Simulation summary

Within DFT (PBEsol), VSiC₂ in P3m1 is found to have a lattice parameter along the a axis of 3.107 Å, a unit-cell edge length c of 10.34 Å, a mass density of 3.959 g cm⁻³, a mean NN distance of 1.897 Å, a shortest V–neighbor distance in the first coordination shell of 1.914 Å and a maximum first-shell V–neighbour separation r_max of 2.001 Å. TaMoN₂ in P3̄m1 was studied in DFT (PBE), where its lattice parameter along the a axis equals 5.793 Å, its unit-cell edge length c equals 5.775 Å, its mass density equals 12.07 g cm⁻³ and its mean NN distance equals 2.207 Å. Pb₂MgMoO₆ in I4/m (biaxially strained by -3% in the (001) plane) was studied in DFT (PBE), where its lattice parameter along the a axis equals 5.477 Å, its unit-cell edge length c equals 8.398 Å, its mass density equals 8.315 g cm⁻³, its mean NN distance equals 2.078 Å, its shortest Mo–neighbor distance in the first coordination shell equals 1.911 Å and its maximum first-shell Mo–neighbour separation r_max equals 1.980 Å. Ta3VO10 in Pm (-0.8% biaxial strain in the (001) plane) was studied in r2SCAN meta-GGA, where its lattice parameter along the a axis equals 3.865 Å, its unit cell dimension b equals 3.760 Å, its unit-cell edge length c equals 12.81 Å, its mass density equals 6.722 g cm⁻³, its mean NN distance equals 1.861 Å and its shortest V–neighbor distance in the first coordination shell equals 1.606 Å. Within DFT (PBEsol), TiNbO₄ in I4̄m2 (uniaxial [001] strain of +3%) is found to have a lattice parameter along the a axis of 3.869 Å, a unit-cell edge length c of 9.859 Å, a mass density of 4.608 g cm⁻³, a mean NN distance of 1.983 Å, a shortest Nb–neighbor distance in the first coordination shell of 1.982 Å and a maximum first-shell Nb–neighbour separation r_max of 2.026 Å. ZrTiH₂ in Pm (biaxially strained by +0.75% in the (001) plane) was studied in DFT (PBE), where its lattice parameter along the a axis equals 5.765 Å, its unit cell dimension b equals 3.147 Å, its unit-cell edge length c equals 7.772 Å, its mass density equals 5.005 g cm⁻³, its mean NN distance equals 1.929 Å and its shortest Zr–neighbor distance in the first coordination shell equals 2.016 Å. Within DFT (PBE), LiInO2 in I41/amd (+2.4% biaxial strain in the (001) plane) is found to have a lattice parameter along the a axis of 4.480 Å, a unit-cell edge length c of 9.165 Å, a mass density of 5.552 g cm⁻³, a mean NN distance of 2.190 Å, a shortest Li–neighbor distance in the first coordination shell of 2.243 Å and a maximum first-shell Li–neighbour separation r_max of 2.243 Å. Experimentally, unstrained LiInO2 (tetragonal α-LiFeO2 structure, I41/amd) has a = 4.3, c = 9.32 Å. HfZr₂TaSe₈ in P2/m (uniaxial [001] strain of -1.2%) was studied in PBE+D3(BJ), where its lattice parameter along the a axis equals 6.332 Å, its unit cell dimension b equals 3.648 Å, its unit-cell edge length c equals 11.97 Å, its mass density equals 7.048 g cm⁻³, its mean NN distance equals 2.646 Å and its shortest Se–neighbor distance in the first coordination shell equals 2.611 Å. 6H-silicon carbide in P6₃mc (relaxed from P63mc) was studied in DFT (PBEsol), where its lattice parameter along the a axis equals 3.084 Å, its unit-cell edge length c equals 15.13 Å, its mass density equals 3.204 g cm⁻³, its mean NN distance equals 1.889 Å and its shortest distance between silicon and a neighbouring atom equals 1.888 Å. In experiments on it, a = 3.082, c = 15.118 Å (6H, 298 K) and the density is 3.2 g/cm³ (α (6H)). Within DFT (PBEsol), Sr₂TiRuO₆ in I4/m (biaxially strained by +0.8% in the (001) plane) is found to have a lattice parameter along the a axis of 5.546 Å, a unit-cell edge length c of 7.750 Å, a mass density of 5.854 g cm⁻³ and a mean NN distance of 2.104 Å. Within DFT (PBEsol), Bi₂RuFeO₆ in R3 is found to have a lattice parameter along the a axis of 5.618 Å, a unit-cell edge length c of 13.29 Å, a mass density of 9.199 g cm⁻³, a mean NN distance of 2.069 Å, a shortest Bi–neighbor distance in the first coordination shell of 2.342 Å and a maximum first-shell Bi–neighbour separation r_max of 2.420 Å. HfZrVN3 in P3m1 (-1.6% biaxial strain in the (0001) plane) was studied in r2SCAN meta-GGA (remark: doubtful), where its lattice parameter along the a axis equals 3.105 Å, its unit-cell edge length c equals 7.623 Å, its mass density equals 9.465 g cm⁻³, its mean NN distance equals 2.167 Å, its shortest Zr–neighbor distance in the first coordination shell equals 2.231 Å and its maximum first-shell Zr–neighbour separation r_max equals 2.291 Å. Cd₂SSe in Pm (uniaxial [100] strain of -1%) was studied in DFT (PBEsol), where its lattice parameter along the a axis equals 7.232 Å, its unit cell dimension b equals 4.238 Å, its unit-cell edge length c equals 13.79 Å, its mass density equals 5.281 g cm⁻³, its mean NN distance equals 2.551 Å and its shortest Cd–neighbor distance in the first coordination shell equals 2.520 Å. InGa4AlAs6 in P3m1 (-0.5% uniaxial strain along [0001]) was studied in DFT (PBEsol), where its lattice parameter along the a axis equals 4.043 Å, its unit-cell edge length c equals 19.94 Å, its mass density equals 5.120 g cm⁻³, its mean NN distance equals 2.464 Å, its shortest As–neighbor distance in the first coordination shell equals 2.445 Å and its maximum first-shell As–neighbour separation r_max equals 2.620 Å. InGaTe2 in I222 was studied in DFT (PBE), where its lattice parameter along the a axis equals 7.010 Å, its unit cell dimension b equals 8.396 Å, its unit-cell edge length c equals 8.492 Å, its mass density equals 5.844 g cm⁻³, its mean NN distance equals 2.912 Å and its shortest Te–neighbor distance in the first coordination shell equals 2.693 Å. NbW₃C₂N₂ in Pmm2 was studied in DFT (PBEsol), where its lattice parameter along the a axis equals 2.904 Å, its unit cell dimension b equals 5.654 Å, its unit-cell edge length c equals 5.022 Å, its mass density equals 14.03 g cm⁻³ and its mean NN distance equals 2.179 Å. WMoPt3Al7 in P312 (-1.5% biaxial strain in the (11-20) plane) was studied in r2SCAN meta-GGA, where its lattice parameter along the a axis equals 4.907 Å, its unit-cell edge length c equals 8.363 Å, its mass density equals 9.886 g cm⁻³, its mean NN distance equals 2.646 Å, its shortest Al–neighbor distance in the first coordination shell equals 2.633 Å and its maximum first-shell Al–neighbour separation r_max equals 2.948 Å. Within DFT (PBEsol), BaPbTi₂O₆ in P4/mmm (biaxially strained by -2.25% in the (001) plane) is found to have a lattice parameter along the a axis of 3.862 Å, a unit-cell edge length c of 8.033 Å, a mass density of 7.431 g cm⁻³, a mean NN distance of 2.107 Å, a shortest Ti–neighbor distance in the first coordination shell of 1.931 Å and a maximum first-shell Ti–neighbour separation r_max of 2.036 Å. Within DFT (PBE), Ti₄O₅ in I4/m (at a pressure of 12 GPa) is found to have a lattice parameter along the a axis of 6.512 Å, a unit-cell edge length c of 4.112 Å, a mass density of 5.170 g cm⁻³, a mean NN distance of 2.014 Å, a shortest Ti–neighbor distance in the first coordination shell of 1.983 Å and a maximum first-shell Ti–neighbour separation r_max of 2.126 Å. When TiO1.25 (I4/m) at ambient pressure is measured, a = 6.594 Å (ordered tetragonal superstructure, long annealed at 700 and 400 C). AgLaNCl in R3m was studied in DFT (PBEsol), where its lattice parameter along the a axis equals 3.829 Å, its unit-cell edge length c equals 18.67 Å, its mass density equals 6.224 g cm⁻³, its mean NN distance equals 2.583 Å, its shortest Cl–neighbor distance in the first coordination shell equals 3.008 Å and its maximum first-shell Cl–neighbour separation r_max equals 3.019 Å. W₂MoReTe₈ in Pm (at a pressure of 4 GPa) was studied in PBE+D3(BJ), where its lattice parameter along the a axis equals 6.239 Å, its unit cell dimension b equals 3.413 Å, its unit-cell edge length c equals 12.98 Å, its mass density equals 10.08 g cm⁻³, its mean NN distance equals 2.701 Å and its shortest Re–neighbor distance in the first coordination shell equals 2.661 Å. LiFeVF₆ in P4₂nm was studied in PBE+U, where its lattice parameter along the a axis equals 4.749 Å and its unit-cell edge length c equals 9.506 Å. RuFe₂Pt in P4/mmm (biaxially strained by +1% in the (001) plane) was studied in DFT (PBEsol), where its lattice parameter along the a axis equals 3.867 Å, its unit-cell edge length c equals 3.463 Å, its mass density equals 13.08 g cm⁻³, its mean NN distance equals 2.595 Å, its shortest Fe–neighbor distance in the first coordination shell equals 2.595 Å and its maximum first-shell Fe–neighbour separation r_max equals 2.734 Å. Within DFT (PBE), In₂B₅AlN₈ in P3m1 (biaxially strained by +1% in the (0001) plane) is found to have a lattice parameter along the a axis of 2.890 Å, a unit-cell edge length c of 19.58 Å, a mass density of 4.957 g cm⁻³, a mean NN distance of 1.649 Å, a shortest N–neighbor distance in the first coordination shell of 1.479 Å and a maximum first-shell N–neighbour separation r_max of 1.824 Å. Within DFT (PBEsol), Y2AgO4 in I4/mmm is found to have a lattice parameter along the a axis of 3.996 Å, a unit-cell edge length c of 11.42 Å, a mass density of 6.369 g cm⁻³, a mean NN distance of 2.155 Å, a shortest Y–neighbor distance in the first coordination shell of 2.273 Å and a maximum first-shell Y–neighbour separation r_max of 2.273 Å. Within r2SCAN meta-GGA, Hf₃TiN₄ in Cmmm (biaxially strained by +1% in the (100) plane) is found to have a lattice parameter along the a axis of 6.251 Å, a unit cell dimension b of 9.005 Å, a unit-cell edge length c of 3.190 Å, a mass density of 11.82 g cm⁻³, a mean NN distance of 2.231 Å and a shortest Hf–neighbor distance in the first coordination shell of 2.233 Å. Within rev-vdW-DF2, a freestanding sheet of CdSiS₃ is found to have a lattice parameter along the a axis of 3.490 Å, a mean NN distance of 2.431 Å and a thickness between the outermost atoms of 6.271 Å. Within PBE+D3(BJ), B₂NP in P6̄m2 (at a pressure of 2 GPa) is found to have a lattice parameter along the a axis of 2.906 Å, a unit-cell edge length c of 6.706 Å, a mass density of 2.255 g cm⁻³, a mean NN distance of 1.678 Å, a shortest P–neighbor distance in the first coordination shell of 1.678 Å and a maximum first-shell P–neighbour separation r_max of 1.678 Å. Within DFT (PBE), In₃PAsSb in Imm2 is found to have a lattice parameter along the a axis of 4.431 Å, a unit cell dimension b of 4.431 Å, a unit-cell edge length c of 18.75 Å, a mass density of 5.160 g cm⁻³ and a mean NN distance of 2.682 Å. Within DFT (PBE), GaAl₃O₆ in R3 is found to have a lattice parameter along the a axis of 4.871 Å, a unit-cell edge length c of 13.24 Å, a mass density of 4.515 g cm⁻³, a mean NN distance of 1.887 Å, a shortest Ga–neighbor distance in the first coordination shell of 1.928 Å and a maximum first-shell Ga–neighbour separation r_max of 2.116 Å. Li₂TaSbO₆ in R3 was studied in DFT-LDA, where its lattice parameter along the a axis equals 5.083 Å, its unit-cell edge length c equals 13.61 Å, its mass density equals 6.747 g cm⁻³, its mean NN distance equals 1.949 Å, its shortest Sb–neighbor distance in the first coordination shell equals 1.956 Å and its maximum first-shell Sb–neighbour separation r_max equals 1.999 Å. CsPdNiF₅ in Imma was studied in PBE+U, where its lattice parameter along the a axis equals 6.666 Å, its unit cell dimension b equals 7.579 Å and its unit-cell edge length c equals 10.68 Å.